SrGa2As2 in #166 was studied in r2SCAN+rVV10, where its imaginary part of the interband dielectric function at 3 eV equals 14 and its imaginary part of the interband dielectric function at 5 eV equals 16. Within DFT (r2SCAN), YPdPt4Al2 in #139 is found to have a ratio of absorption cross-section to particle volume for a small sphere suspended in water at wavelengths of 400 to 700 nm of 12 μm²/μm³ and a ratio of absorption cross-section to particle volume for a small sphere suspended in water at wavelengths of 700 to 1350 nm of 4.5 μm²/μm³.